Task: estimate the DFT (PBEsol) result for the (110) TiNbSi$_4$ surface in F222 (d$_{slab}$ = 8.3 Å).
Answer: mean nearest-neighbor separation 2.508 Å, distance between the top and bottom atomic planes of the slab 7.207 Å and shortest interatomic contact 2.468 Å

Task: estimate the DFT (PBE) result for the (110) γ-TiAl surface in P4/mmm (d$_{slab}$ = 4.0 Å).
Answer: mean nearest-neighbor separation 2.743 Å, distance between the top and bottom atomic planes of the slab 1.894 Å and shortest interatomic contact 2.732 Å

Q: What does DFT (PBE) give for the (11$\bar{2}$0) AgCuBr$_2$ surface in R3m (d$_{slab}$ = 8.4 Å)?
A: The mean nearest-neighbor separation is 2.480 Å, the distance between the top and bottom atomic planes of the slab is 7.085 Å and the shortest interatomic contact is 2.396 Å.

Task: estimate the DFT-LDA result for the (11$\bar{2}$0) GaAl$_2$P$_3$ surface in P3m1 (d$_{slab}$ = 7.7 Å).
Answer: mean nearest-neighbor separation 2.315 Å, distance between the top and bottom atomic planes of the slab 6.171 Å and shortest interatomic contact 2.299 Å